First-principles data

Crystal  System  Method  Remark  Ionisation energy of occupied level 1, counted from the highest, degenerate levels grouped [eV]  Ionisation energy of occupied level 2, counted from the highest, degenerate levels grouped [eV]  Ionisation energy of occupied level 3, counted from the highest, degenerate levels grouped [eV]  Ionisation energy of occupied level 4, counted from the highest, degenerate levels grouped [eV]  Ionisation energy of occupied level 5, counted from the highest, degenerate levels grouped [eV]  Ionisation energy of occupied level 6, counted from the highest, degenerate levels grouped [eV]
gaseous WFCl3  name: trichlorofluorotungsten  G0W0@ωB97X-D3(BJ)//ωB97X-D3(BJ)  not checked against measurements  8.6  11.9  12.3  12.6  13.1  13.8
gaseous Ru(PF3)3  name: tris(trifluorophosphine)ruthenium  G0W0@ωB97X-D3(BJ)//ωB97X-D3(BJ)  not checked against measurements; a ground state's spin is unsure  8.4  8.7  9.7  10.6  12.9  13.9